Simulation summary

Formula & Symmetry & Functional & Longitudinal sound velocity v_l (polycrystalline) [km/s] & Polycrystalline transverse sound velocity [km/s] & θ_D from elastic constants [K] \\
\hline
Ba4Fe & Pm-3m & MACE-MPA-0 (machine-learned potential) & 2.218 & 1.175 & 104.7 \\